DFT results

crystal, system, method, P-Ge bond length of the newly formed bond in the product [Å], Cl-Ge bond length of the newly formed bond in the product [Å]
otherwise H-saturated Ge(001)(2×1), "reaction PCl3(g) → PCl2* + Cl* (dissociative adsorption) at the two atoms of one dimer (bare Ge and bare Ge), 2.56 nm² surface cell", r2SCAN+rVV10, 2.37, 2.19